Simulation summary

At the r²SCAN level, YInCu (space group I4mm, #107) shows a calculated density of 7.041 g/cm³, a mean distance to the closest neighbouring atom of 2.857 angstrom, a lattice parameter along the a axis of 3.338 angstrom, a lattice parameter c of 11.32 angstrom and an average of the 14 shortest interatomic distances from the In site of 3.235 angstrom.
According to r²SCAN, Pt₃Zn (space group P-6m2, #187) has a calculated density of 18.20 g/cm³, a mean distance to the closest neighbouring atom of 2.650 angstrom, a lattice parameter along the a axis of 2.772 angstrom, a lattice parameter c of 8.918 angstrom and an average of the 12 shortest interatomic distances from the Zn site of 2.691 angstrom.